Calculated properties

Hf4GaSnN2 (P-6m2) by PBEsol → elastic constant C33 267.5 GPa, elastic constant C44 113.0 GPa, Poisson's ratio (Hill average) 0.259, longitudinal speed of sound in a polycrystal 4.887 km/s, transverse speed of sound in a polycrystal 2.788 km/s, elastic Debye temperature 368.5 K